DFT results

A N-for-C substitution (NC) (next to 1 Si and 3 Ti) in TiSiC2 in #160 (sublattice concentration 1/14) was studied in PBE (remark: doubtful: the moment doesn't fit the electron count, so bands are partly filled on this k-mesh), where its total spin magnetic moment of the cell equals 0.572 Bohr magnetons and its largest local magnetic moment (spin contribution) equals 0.090 Bohr magnetons.